Calculated properties

Within HSE, β-WO3 in #60 (uniaxially strained by +2.4% along [001]) is found to have a longest distance from W to its first shell of neighbours of 2.138 Å.